1. LaPt₃Al₂ intermetallic (P6/mmm, no. 191), +2.25% [0001]/[112̄0] shear strain: PET-OMAD-S (machine-learned potential) (remark: without LO-TO splitting) highest zone-center phonon 369 cm-1
2. InAl₂ intermetallic (C2/m, no. 12): r²SCAN (remark: without LO-TO splitting) highest zone-center phonon 285 cm-1
3. lanthanum yttrium sulfide (La₃YS₆) (P3m1, no. 156): r²SCAN (remark: without LO-TO splitting) highest zone-center phonon 292 cm-1
4. barium magnesium oxide (BaMgO₂) (P3₁21, no. 152): rigid-ion Morse (force field) (remark: without LO-TO splitting) highest zone-center phonon 670 cm-1
5. InGa2AlO6 (R-3), +1.5% biaxial strain in the (0001) plane: GGA-PBEsol (remark: without LO-TO splitting) highest zone-center phonon 651 cm-1
6. magnesium chromium oxide (MgCrO₄) (Cmcm, no. 63): GGA-PBEsol (remark: without LO-TO splitting) highest zone-center phonon 1014 cm-1
7. RuNi₂Cu intermetallic (P6̄m2, no. 187): GGA-PBEsol (remark: without LO-TO splitting) highest zone-center phonon 289 cm-1
8. cubic CdSe (F4̄3m, no. 216), -3% biaxial strain in (110), no Poisson relaxation: LDA (remark: without LO-TO splitting) highest zone-center phonon 199 cm-1 [experiment: unstrained CdSe (zincblende, F-43m): zone-centre TO phonon = 169 cm⁻¹ (300 K)]
9. barium calcium lanthanum antimonide (Ba₂CaLaSb₂) (P4̄m2, no. 115), using the Ba₂CaScSb₂ cell parameters: GGA-PBEsol (remark: without LO-TO splitting) highest zone-center phonon 175 cm-1
10. CdMgSSe (P3m1, no. 156): r²SCAN (remark: without LO-TO splitting) highest zone-center phonon 334 cm-1
11. CuAl2-type NiZr₂: MACE-MPA-0 (machine-learned potential) (remark: without LO-TO splitting) highest zone-center phonon 174 cm-1
12. B2 AlNi: r²SCAN (remark: without LO-TO splitting) highest zone-center phonon 309 cm-1